First-principles data

| Formula | Symmetry | System | Theory | Remark | Result |
|---|---|---|---|---|---|
| ScMgRh2Ga2 | P-3m1 | - | DFT (r2SCAN) | - | unscreened Drude plasma energy 4.18 eV; smallest eigenvalue of the unscreened plasma frequency tensor 3.31 eV; energy of the lowest plasmon mode 17.17 eV; plasmonic quality factor −ε1/ε2 at 633 nm 0.19; total solar absorptance of an opaque surface 42 %; VLT (10 nm film) 26 % |
| USc3K3Se8 | R-3m, #166 | - | r²SCAN+rVV10 | - | U magnetic moment 1.95 Bohr magnetons |
| Ru2Y3Ge4 | C2/m, #12 | recoil-free γ-ray resonance absorption by ruthenium-99 | DFT (r2SCAN) | - | isomer shift (IS) at the Ru site relative to Ru metal -0.40 mm/s; e²qQ for Ru 0.36 mm/s; Ru-site Vzz 4.62 ×10²¹ V/m²; asymmetry parameter η of the Ru EFG tensor 0.28 |
| MnZnBaSe3 | Cmcm, #63 | - | r²SCAN+rVV10 | - | C44 12.6 GPa; C55 27.3 GPa; C66 33.5 GPa |
| PrRbTe4 | P4/nbm, #125 | - | r²SCAN+rVV10 | - | mean Bader effective charge QB of Rb 0.79 e; mean Bader effective charge QB of Pr 1.72 e; mean Bader effective charge QB of Te -0.63 e |
| C9H10BF3N3P | P21, #4 | - | r²SCAN+rVV10 shifted to the HSE06 gap | - | E_onset (direct absorption, α = 1/μm) 4.19 eV; computed absorption edge offset above Eg 0.05 eV; E_onset (direct absorption, α = 10/μm) 4.89 eV; coefficient of direct absorption for 589 nm light 0.00 per μm; theoretical maximum power conversion efficiency of a 0.5 μm thick solar cell from direct absorption 0.0 % |
| MgZrIrPt | F-43m | 193Ir Mössbauer spectrum | DFT (r2SCAN) | - | isomer shift (IS) at the Ir site relative to Ir metal 1.18 mm/s; quadrupole splitting ΔEQ of Ir 0.00 mm/s |
| Sn4Mn4La3 | Immm, #71 | - | DFT (r2SCAN) | - | C11 131 GPa; C12 48.5 GPa; C13 35.0 GPa; C22 103 GPa; C23 29.8 GPa; C33 136 GPa |
| RhK3O3 | P-1, #2 | - | r²SCAN shifted to the HSE06 gap | - | RI at 589 nm (39° from the c axis) 1.78; refractive index n at 44° from [100] (λ = 589 nm) 1.94; principal refractive index at 589 nm (36° from b) 2.00 |
| AlZn2Ni | Pmmn, #59 | - | DFT (r2SCAN) | - | shortest Ni–Al distance 2.51 Å; NN Zn–Zn separation 2.57 Å |
| Sn2PtPd2 | Cmc21, #36 | - | DFT (r2SCAN) | - | mean Bader effective charge QB of Pd -0.40 e; mean Bader effective charge QB of Pt -0.81 e; mean Bader effective charge QB of Sn 0.80 e |
| ZnMg2Ca | Cmcm, #63 | - | DFT (r2SCAN) | metallic, and in good metals electrons carry most of the heat | Pugh's ductility index (B/G) 1.86; longitudinal sound velocity vL 4.95 km s⁻¹; sound velocity vT (shear mode) 2.77 km s⁻¹; average sound speed v_avg 3.08 km s⁻¹; Debye temp. 317 K; minimum phonon thermal conductivity 0.70 W/(m K) |